First-principles data

According to r²SCAN, Cd substituting for Li in KLiSO4 in P31c (1 in 6) has a total magnetic moment per cell of 1 μ_B and a maximum spin magnetic moment on a single atom of 0.194 μ_B.
According to HSE, Fe on the Pt site (FePt) (next to 3 Ca, 3 In, 1 La and 4 Pt) in CaLaPt4In2 in P-6m2, no. 187 (substituted fraction x = 1/16) (remark: doubtful) has a total magnetic moment per cell of 3.153 μ_B.
According to TPSS, Rh substituting for Si in tetragonal SiS2 in I-42d (1 in 8) has a total magnetic moment per cell of 1 μ_B and a maximum spin magnetic moment on a single atom of 0.465 μ_B.
According to GGA-PBEsol, Fe on the Mo site (FeMo) (site 2 of 2) in Zn3Mo2O9 in P21/m, no. 11 (substituted fraction x = 1/4) has a total magnetic moment per cell of 2 μ_B and a maximum spin magnetic moment on a single atom of 1.222 μ_B.
At the r²SCAN level, Br on the S site (BrS) (site 4 of 8) in ordered W0.2Mo0.8S1.6Se0.4 in Cm, no. 8 (substituted fraction x = 1/24) shows a total magnetic moment per cell of 1 μ_B and a maximum spin magnetic moment on a single atom of 0.364 μ_B.
According to HSEsol, Cu on the Cd site (CuCd) (site 4 of 5) in Cd5ZnSTe5 in P3m1, no. 156 (substituted fraction x = 1/15) (remark: doubtful) has a total magnetic moment per cell of 0.000 μ_B and a maximum spin magnetic moment on a single atom of 0.000 μ_B.
According to r2SCAN+rVV10, a neutral Al vacancy (VAl) (site 2 of 3) in NbRuCoAl in P4mm, no. 99 (48 atoms per supercell) (remark: not the ground state; doubtful) has a total magnetic moment per cell of 14.43 μ_B.
According to revTPSS, a neutral In-on-P antisite (next to 4 Al) in InAl5P6 in C222 (24-atom cell) (remark: doubtful) has a total magnetic moment per cell of 0.348 μ_B and a maximum spin magnetic moment on a single atom of 0.071 μ_B.